Calculated properties

1. B₂NP (P4̄m2), +2% [001] uniaxial strain, lateral dimensions fixed: r²SCAN+D4 strain energy per atom 5.390 meV per atom, uniaxial stress (+ tensile, − compressive) 10.32 GPa